Calculated properties

[r2SCAN] monoclinic lithium boron nitride (space group C2/m): calculated minimum direct band gap = 3.69 eV
[r2SCAN] trigonal KRhSn2S6 (space group P-31m): theoretical density = 3.49 g/cm3, E_hull (compound itself excluded from the hull) = -91 meV per atom, atomisation energy per atom = 3.86 eV atom⁻¹
[r2SCAN+rVV10] tetragonal CsRb2Cl3 (space group I4/mmm): formation energy from the elements = -2.27 eV atom⁻¹
[r2SCAN] rhombohedral Na2(N3)(OCN) (space group R3m): formation energy from the elements = -0.58 eV atom⁻¹
[r2SCAN+rVV10] hexagonal LiMnScSe3 (space group P6322): current spin polarization along the optimal direction = 0.0 %, maximal altermagnetic spin-splitting energy = 0.00 eV, average altermagnetic spin splitting = 0.000 eV, energy of the lowest non-altermagnetic order relative to the lowest altermagnetic order = -4.5 meV per magnetic atom
[r2SCAN] trigonal CaAl2Si2 (space group P-3m1), non-spin-polarized: theoretical density = 2.37 g/cm3, atomisation energy per atom = 4.08 eV atom⁻¹, DOS at the Fermi level = 0.09 per eV per atom
[r2SCAN+rVV10] tetragonal CoCrMoO6 (space group P42nm): current spin polarization along the optimal direction = 0.0 %, maximal altermagnetic spin-splitting energy = 0.00 eV, average altermagnetic spin splitting = 0.000 eV, energy of the lowest non-altermagnetic order relative to the lowest altermagnetic order = 0.0 meV per magnetic atom
[r2SCAN] Nb3N5 (space group Pnma): mean atomic volume = 10.0 Å3/atom
[r2SCAN+rVV10] monoclinic Ge9As2Te9 (space group Cm): net magnetization = 0.00 μ_B/atom
[PBE] tetragonal indium vanadate (space group I-4): net magnetization = 0.00 μ_B/atom
[the learned potential PET-MAD, at its own relaxed structure and not DFT's] monoclinic KAg3F6 (space group C2/m): MLIP-relaxed volume = 19.12 Å3/atom, ML-potential formation energy at its own relaxed geometry = -1.528 eV atom⁻¹, energy above the hull after geometry optimization with a machine-learning force field alone = 131 meV per atom
[r2SCAN] cubic CeMn2 (space group Fd-3m): theoretical density = 7.04 g/cm3, E_hull (compound itself excluded from the hull) = 18 meV per atom, atomisation energy per atom = 3.47 eV atom⁻¹, DOS at the Fermi level = 1.02 per eV per atom
[r2SCAN] tetragonal Pd2Cu2Au5In3 (space group P4/mmm): net magnetization = 0.00 μ_B/atom
[r2SCAN] Cr3VS4 (space group P-1): calculated minimum direct band gap = 0.22 eV
[PBE] orthorhombic YCoC2 (space group Amm2): theoretical density = 5.92 g/cm3, E_hull (compound itself excluded from the hull) = -100 meV per atom, atomisation energy per atom = 6.59 eV atom⁻¹, DOS at the Fermi level = 0.40 per eV per atom
[r2SCAN+U] orthorhombic MnV2O5 (space group Cmcm): calculated bandgap energy = 2.03 eV
[PBE] monoclinic Cr2Ta4O13 (space group C2/m): mean atomic volume = 13.3 Å3/atom
[r2SCAN] monoclinic Hf5Pd4Au2Sn6 (space group Cm): formation energy from the elements = -0.57 eV atom⁻¹
[r2SCAN] YScO3 (space group R-3): theoretical density = 4.63 g/cm3, E_hull (compound itself excluded from the hull) = 61 meV per atom, atomisation energy per atom = 7.14 eV atom⁻¹ [measured: YScO3 (perovskite, Pnma): density 4.931 g/cm³ (from unit-cell volume)]
[PBE] SrPdF4 (space group I4/mcm): calculated minimum direct band gap = 1.20 eV
[PBE force theorem, Monte Carlo] cubic LaMgCo4 (space group F-43m), transition: Curie: Curie temperature from the magnetic force theorem = 554 K
[PBE] hexagonal Os3P (space group P63/mmc): formation energy from the elements = 0.56 eV atom⁻¹
[r2SCAN] orthorhombic Y4BiO4Br (space group Imma): mean atomic volume = 19.3 Å3/atom
[r2SCAN] rhombohedral Ta3WC3 (space group R3m): mean atomic volume = 12.0 Å3/atom